Simulation summary

monoclinic TiAl3N4 (space group Pm) | DFT (PBEsol) | mean distance from the Ti site to its 4 nearest neighbours: 1.990 Å
monoclinic Y2TiSiO7 (space group Cm) | r2SCAN meta-GGA | mean distance from the Ti site to its 4 nearest neighbours: 1.812 Å
TiSi2O6 (space group C2) | DFT (PBE) (remark: doubtful) | mean distance from the Ti site to its 4 nearest neighbours: 1.819 Å